Computed values

Rh$_2$WO$_6$ in P4$_2$/mnm, No. 136, gap: HSE06, wavelength: 334, period: 90, width: 27, height: 137 | r²SCAN+U with the gap of HSE06, with independent particles | Re(ñ) of the film at 334 nm: 2.74 | thin-film extinction coefficient (k) at λ = 334 nm: 1.98